Calculated properties

crystal	system	method	remark	Ir 4f7/2 BE (vs. E$_{F}$, one-point calibration to experiment) [eV]	ΔE$_{B}$(Ir 4f7/2) relative to the substrate line [eV]
p(2×2)-O/Ir(111) (0.25 ML, fcc hollow)	surface Ir atom (bonded to O and 9 Ir, and to Mg of the adsorbate; 1.3 Å below the adsorbate-free surface's top heavy atom) beside intact adsorbed MgCp2, surface concentration Γ = 0.98 nm⁻²	RPBE ΔSCF on r2SCAN+rVV10 geometries	its lab check passed, but had no case like this; partly dissociated, with a bond stretched by over 18%	60.63	-0.18